Computed values

Pd3Ni3Ge2Si (space group P-62m, #189), (10-10) facet, 5.4 Å thick film
functional: DFT-PBEsol
electronic density of states near the Fermi level (within about 0.2 eV): 0.513 states/eV per atom

pyrite platinum dinitride, Mn atom occupying a Pt lattice site, dopant: Mn, 6.25%
functional: DFT-PBEsol
M_tot per cell: 3 μ_B
largest local spin magnetic moment μ_spin: 2.770 μ_B

W2Ru3Ir3 (space group P-6m2, #187), Hf atom occupying a W lattice site (site 1 of 2), site fraction 1/6
functional: rMS-RPBEl
electronic density of states near the Fermi level (within about 0.4 eV): 0.702 states/eV per atom

MgZn3S2TeSe (space group Pm)
functional: TASK
CBM effective mass: 0.24 m_0

RaAs2O6 (space group P-31m, #162)
functional: DFT-HSE06
cell length a: 4.897 Å
c-axis length: 6.031 Å
crystal density: 6.255 g cm⁻³
nearest-neighbor distance averaged over all atoms: 1.936 Å
min. internuclear distance: 1.835 Å

Ni4Al (space group C2/m), Sn substituting for Al, 1 in 6
functional: DFT-HSE06
electronic density of states near the Fermi level (within about 0.4 eV): 0.682 states/eV per atom

Ca3MgIn (space group Cmcm, #63), (001) facet, 10.9 Å thick film
functional: DFT-HSE06
calculated band gap: 0.00 eV

Ca2RuIr3Si4 (space group P-4m2, #115), Y atom occupying a Ca lattice site, site fraction 1/8
functional: r²SCAN+SOC
electronic density of states near the Fermi level (within about 0.4 eV): 0.432 states/eV per atom

Hf2TiTe9 (space group P-1)
functional: HSE12s
electronic density of states near the Fermi level (within about 0.4 eV): 0.266 states/eV per atom

ZrPd3 (space group I4/mmm), (100) surface, 4.0 Å film
functional: DFT-r2SCAN
nearest-neighbor distance averaged over all atoms: 2.688 Å
film thickness (nucleus to nucleus): 2.026 Å
min. internuclear distance: 2.661 Å

Zn3S2Te (space group P63mc, #186), (10-10) facet, 3.4 Å thick film
functional: DFT-HSE06
ionization potential (IP): 5.34 eV

Pt5PdCu6 (space group P2/m, #10), (001) facet, 13.0 Å thick film
functional: DFT-HSE06
calculated band gap: 0.00 eV